DFT results

- Cu1 Gd1 O8 W2 (No. 2): r²SCAN mean Bader charge (Gd) 2.29 e, mean Bader charge (Cu) 0.86 e, mean Bader charge (W) 3.04 e, mean Bader charge (O) -1.15 e